Computed values

With optPBE-vdW, we obtain for the (311) surface of NiSi2 (Fm-3m) (14.6 Å film) (remark: doubtful: it includes the strain energy of another functional's geometry) a surface energy of 1.2 J m⁻².